{"formula": "hydrogenated amorphous silicon carbide (SiC:H) with 42% H (modelled as Si40C44H60)", "case": "reaction Si-H + CH3OH → Si-OCH3 + H2 of one molecule with one Si-H bond, at one 1.49 Å bond picked as typical, with the attacked Si bonded to 1 H and 3 C, and the leaving H to 1 Si", "xc": "PBE0-D3(BJ) on r2SCAN+rVV10 geometries", "remark": "barely checked against measurements; the glass is a bond-switching model; probably about 0.2 eV too low, to judge by coupled cluster on molecules", "ΔE‡ (relative to the separated gas molecule and glass) [eV]": 2.46, "energy barrier relative to the most stable pre-reaction complex at the bond [eV]": 1.90}